Ti2RuPd in Fm-3m by r2SCAN+rVV10 -> mass density 8.46 g cm⁻³, decomposition energy (negative if stable) 106 meV/atom, energy of cohesion 5.83 eV atom⁻¹, total DOS at the Fermi energy 1.10 per eV per atom
Ba2Se2S in Cc by r2SCAN+rVV10 -> mass density 4.93 g cm⁻³, energy of cohesion 4.46 eV atom⁻¹
TaPt in Cmcm by PBE -> mass density 18.51 g cm⁻³, decomposition energy (negative if stable) 84 meV/atom, energy of cohesion 7.39 eV atom⁻¹, total DOS at the Fermi energy 1.00 per eV per atom
RaBeSe2 in C2/c by r2SCAN+rVV10 -> mass density 6.14 g cm⁻³, energy of cohesion 4.31 eV atom⁻¹